Calculated properties

With DFT (PBEsol), we obtain for intermetallic ThAu2Al2 (P4/nmm) (-0.75% isotropic strain within the (110) plane) an atomic volume of 20 Å³/atom.